Computed values

compound	space group	functional	E_onset (direct absorption, α = 1/μm) [eV]	calculated onset energy in excess of the band gap E_g [eV]	E_onset (direct absorption, α = 10/μm) [eV]	coefficient of direct absorption for 589 nm light [per μm]	ideal PCE at 0.5 μm absorber thickness (direct transitions only) [%]
HfP2O7	P2_1/c	r²SCAN shifted to the HSE06 gap	7.32	0.20	7.60	0.00	0.0
C10H8CdCl4N2	P2_1/c	r²SCAN+rVV10 shifted to the HSE06 gap	4.96	0.27	5.05	0.00	0.0